Computed values

crystal	space group	method	remark	highest zone-center phonon frequency [cm-1]
BiNbO2	R-3m	GGA-PBEsol	without LO-TO splitting	509